Simulation summary

Rh-Pd compound RhPd₂ in #166 / DFT-r2SCAN / net spin moment 0.00 μ_B/atom
Sr-Hf-Zn compound Sr₂HfZn in #63 / DFT-r2SCAN / volume per atom 38.6 Å3/atom
CsPO₃ in #14 / DFT-r2SCAN / volume per atom 18.7 Å3/atom
VAu in P4/mmm / DFT-r2SCAN / maximum local magnetic moment 2.10 μB / saturation magnetisation μ_0M_s 0.00 T / absolute DOS spin polarization at EF 0.00 % / energy of the lowest non-ferromagnetic order relative to the ferromagnetic state -212.7 meV per magnetic atom
LiFe2O2(BO3) in Pbam / r2SCAN+U / elastic shear modulus 70 GPa / Young modulus 181 GPa
Al2CO in R-3m / DFT-r2SCAN / volume per atom 9.9 Å3/atom
zinc cobalt telluride (Zn₃CoTe₅) in #143 / r2SCAN+rVV10 / formation energy per atom -0.38 eV/atom
Ga₃SbAs₂ in #5 / r2SCAN+rVV10 / volume per atom 24.4 Å3/atom
Ta-Mo-Ni-Ga compound Ta₃MoNi₈Ga₄ in #221 / DFT-r2SCAN / incompressibility 216 GPa
Ti₃Ca₄Sr₄Ge₅O₂₄ in #88 / DFT-r2SCAN / volume per atom 13.1 Å3/atom
LiSiBO₄(103̄) in #7 / DFT-r2SCAN / surface energy γ 1.13 J/m^2
MoSbO4 in P-421m / r2SCAN+U / mass density 6.51 g cm⁻³ / signed distance to the hull of all other phases (positive above) 0 meV atom⁻¹
tantalum gold carbide (Ta₁₁Au₂C₉) in #160 / DFT-r2SCAN / elastic shear modulus 146.5 GPa / Young modulus 374 GPa
Y6O8(O2) in C2/m / DFT-r2SCAN / mass density 5.37 g cm⁻³ / signed distance to the hull of all other phases (positive above) 34 meV atom⁻¹ / cohesive energy (E_coh) 6.92 eV/atom
copper beryllium oxide (CuBeO₂) in #115 / r2SCAN+U / maximum local magnetic moment 0.64 μB / saturation magnetisation μ_0M_s 0.00 T / energy of the lowest non-ferromagnetic order relative to the ferromagnetic state -15 meV per magnetic atom
Bi₂Sb₂Se₂S in #166 / r2SCAN+D4 / elastic shear modulus 19 GPa / Young modulus 48 GPa
copper hafnium oxide (Cu₄HfO₄) in #13 / DFT-r2SCAN / mass density 7.24 g cm⁻³ / signed distance to the hull of all other phases (positive above) 86 meV atom⁻¹ / cohesive energy (E_coh) 5.22 eV/atom
CaNbO3 in Pnma / DFT-r2SCAN / formation energy per atom -3.06 eV/atom
V2CoGeSb in P-6m2 / DFT-r2SCAN / volume per atom 15.9 Å3/atom
tantalum cobalt boride (Ta₂CoB₂) in #127 / DFT-PBEsol / volume per atom 10.9 Å3/atom
calcium iron titanium oxide (CaFe₃Ti₄O₁₂) in #204 / r2SCAN+U / V_avg (vs. Li, lower cutoff 1.5 V) 2.15 V / lithium storage capacity with a lower cutoff voltage of 1.5 V 272 mAh/g / ΔV/V0 after Li uptake to a lower cutoff of 1.5 V 20 % / fraction of the capacity that full reduction of Fe could account for 100 %
B20 CoGe / DFT-r2SCAN (remark: the magnetic order is undecided) / maximum local magnetic moment 0.50 μB / saturation magnetisation μ_0M_s 0.00 T / absolute DOS spin polarization at EF 0.00 % / energy of the lowest non-ferromagnetic order relative to the ferromagnetic state -2.5 meV per magnetic atom
Ca-W-Al compound Ca₂WAl in #176 / DFT-r2SCAN / formation energy per atom 0.19 eV/atom
cobalt aluminum boride (CoAlB) in #59 / DFT-r2SCAN / volume per atom 9.5 Å3/atom
zirconium manganese cobalt silicide (Zr₂MnCoSi₂) in #11 / DFT-r2SCAN / formation energy per atom -0.78 eV/atom
K₁₄Se₃P₄O₁₆ in #1 / DFT-r2SCAN / volume per atom 18.7 Å3/atom
PbB₄O₇ in #31 / r2SCANh / formation energy per atom -2.44 eV/atom; vs measured: formation enthalpy -2858 kJ/mol (298 K)
sodium manganese aluminum oxide (NaMn₃AlO₈) in #166 / DFT-HSE06 / formation energy per atom -2.00 eV/atom
Si₁₃CO₂₈ in #82 / PBE0 / formation energy per atom -2.77 eV/atom
Ti-Mo-Mn compound Ti₆Mo₂Mn₁₁ in #187 / DFT-r2SCAN / net spin moment 0.00 μ_B/atom
ScSiBi₄ in #147 / r2SCAN+rVV10 / volume per atom 30.2 Å3/atom
RuAl2Sn4 in Cmcm / DFT-r2SCAN / formation energy per atom 0.04 eV/atom